Calculated properties

[r2SCAN] NaBaAgSnS4 (I-4), at 2 GPa: static dielectric constant ε_0 = 11
[PBEsol] Ba6Se3TeS2 (C2/m): static dielectric constant ε_0 = 15
[PBEsol] wolframite-type ScTaO4, uniaxially strained by -3% along [010]: static dielectric constant ε_0 = 24
[PBEsol] ordered CaS0.2Se0.8 (Immm): static dielectric constant ε_0 = 12
[PBEsol] LaGaSe2 (R-3m): static dielectric constant ε_0 = 25
[r2SCAN] RbLiZnS2 (rubidium lithium zinc sulfide) (C2/c), +4.5% biaxial strain parallel to (100), zero out-of-plane strain: static dielectric constant ε_0 = 11
[PBEsol] Na2Li2BaP2 (sodium lithium barium phosphide) (R-3m) (remark: doubtful): static dielectric constant ε_0 = 18
[PBEsol] ordered Cs0.5K0.5LiSe (P4mm): static dielectric constant ε_0 = 9
[PBEsol] Hf3PbO8 (Immm), -1% biaxial strain in the (001) plane: static dielectric constant ε_0 = 25
[PBEsol] ordered ZnS0.2Se0.8 (R3m), ε_biax = +2.4% in the (11-20) plane (remark: doubtful): static dielectric constant ε_0 = 11
[PBEsol] LaAgMo2O8 (lanthanum silver molybdenum oxide) (I-4), at a pressure of 20 GPa: static dielectric constant ε_0 = 19
[AM05] B8 MgTe, ε_biax = +3% in the (11-20) plane: static dielectric constant ε_0 = 23 [measured: unstrained MgTe (β, wurtzite, P63mc): static permittivity 6.1]
[PBEsol] Mg2Ge2As3P (C2) (remark: doubtful): static dielectric constant ε_0 = 14
[PBEsol] KLiO (potassium lithium oxide) (I4/mmm): static dielectric constant ε_0 = 6
[PBEsol] Rb2HgGeSe4 (I-42m), -1% biaxial strain in the (100) plane: static dielectric constant ε_0 = 10
[PBEsol] K3H2F (Immm): static dielectric constant ε_0 = 7